According to DFT-r2SCAN, BaCs2O8W2 [C2/c, #15] has a ρ of 5.72 g/cc, an E_compound − E_competing phases of -1 meV atom⁻¹ and an atomisation energy per atom of 5.84 eV per atom.
According to DFT-r2SCAN, AlGaO3 [R-3, #148] has a ρ of 5.30 g/cc, an E_compound − E_competing phases of 13 meV atom⁻¹ and an atomisation energy per atom of 5.68 eV per atom.
At the r2SCAN+rVV10 level, Ba2P4Ru3Zn [P42/mcm, #132] shows a ρ of 6.40 g/cc, an E_compound − E_competing phases of 138 meV atom⁻¹, an atomisation energy per atom of 4.92 eV per atom and a density of states at the Fermi level of 0.50 per eV per atom.
At the DFT-PBE level, BaPb2Y3 [P4/nmm, #129] shows a ρ of 6.63 g/cc, an E_compound − E_competing phases of 75 meV atom⁻¹, an atomisation energy per atom of 3.85 eV per atom and a density of states at the Fermi level of 1.01 per eV per atom.